DFT results

reaction HCl* + O* → OH* + Cl* on Ir(111) | RPBE//rev-vdW-DF2 | activation barrier from the separately adsorbed reactants 0.15 eV
reaction Mo(N(CH3)2)4* + O* → Mo(CH3NCH2)(N(CH3)2)3* + OH* on Mo(110) | r2SCAN+rVV10//rev-vdW-DF2 (remark: the same calculation in rev-vdW-DF2 missed its lab check) | activation barrier from the separately adsorbed reactants 1.31 eV
the reaction Al(CH3CH(CH2)CH3)3* + CuI* → Al(CH3CH(CH2)CH3)3I* + Cu* on Al-terminated θ-CuAl2(001) | r2SCAN+rVV10//rev-vdW-DF2 (remark: the same calculation in rev-vdW-DF2 missed its lab check; only an estimate, as no saddle converged; further bonds break past the saddle) | activation barrier from the separately adsorbed reactants 1.79 eV
Ti(CH3)Cl3* + SiH3* → Ti(CH3)Cl2* + SiH3Cl* on C54-TiSi2(111) (Si termination) | optB88-vdW//rev-vdW-DF2 (remark: the same calculation in rev-vdW-DF2 missed its lab check) | activation barrier from the separately adsorbed reactants 1.18 eV
the reaction IrCl3* + SiCl3* → IrCl2* + SiCl4* on Si-terminated IrSi(011) (axes b < a < c) | r2SCAN+rVV10//rev-vdW-DF2 (remark: the same calculation in rev-vdW-DF2 missed its lab check; a bond is so stretched that an adsorbate may be little more than its pieces; the barrier may be far too high, as the path may not begin at the reactant's lowest pose; the path may not begin at the reactant's pose; further bonds break past the saddle) | activation barrier from the separately adsorbed reactants 1.74 eV
reaction Pt(CH3)3(Cp)* + H* → Pt(CH3)3* + CpH* on Si-terminated PtSi(011) (axes b < a < c) | RPBE//rev-vdW-DF2 (remark: the path may rise further; a much lower path may exist; only an estimate, as no saddle converged) | activation barrier from the separately adsorbed reactants 1.37 eV
surface reaction RhCl(CO)2* + AlCl3* ⟶ AlCl4* + Rh(CO)2* on the Al/Rh-terminated RhAl(110) slab | optB88-vdW//rev-vdW-DF2 (remark: the same calculation in rev-vdW-DF2 missed its lab check; a lower path, on which other bonds change too, may exist; only an estimate, as no saddle converged) | activation barrier from the separately adsorbed reactants 0.17 eV
reaction NH2* + NH* → NH3* + N* on Hf/N-terminated HfN(100) | RPBE//rev-vdW-DF2 (remark: the program warned about an electronic state; the top lies below the separated reactants or products) | activation barrier from the separately adsorbed reactants 1.29 eV
reaction Ni(tmeda)Cl* + Al(CH3)3Cl* → Ni(tmeda)(CH3)Cl* + Al(CH3)2Cl* on Al/Ni-terminated NiAl(110), tmeda: tetramethylethylenediamine | optB88-vdW//rev-vdW-DF2 (remark: the same calculation in rev-vdW-DF2 missed its lab check; the barrier may be far too high, as the path may not begin at the reactant's lowest pose; only an estimate, as no saddle converged; further bonds break past the saddle) | activation barrier from the separately adsorbed reactants 2.66 eV
MoOCl4* + Si* → MoOCl3* + SiCl* on Si-terminated Mo5Si3(110) | RPBE//rev-vdW-DF2 | activation barrier from the separately adsorbed reactants 0.75 eV
the reaction Al(C2H5)3* + TiF4* → Al(C2H5)3F* + TiF3* on Al-terminated γ-TiAl(110) | rev-vdW-DF2 (remark: this method missed its lab check; only an estimate, as no saddle converged) | activation barrier from the separately adsorbed reactants 0.84 eV
conversion of adsorbed C2H5 and adsorbed oxygen into adsorbed C2H4 and adsorbed OH on Ru(0001) | r2SCAN+rVV10//rev-vdW-DF2 (remark: the same calculation in rev-vdW-DF2 missed its lab check) | activation barrier from the separately adsorbed reactants 1.31 eV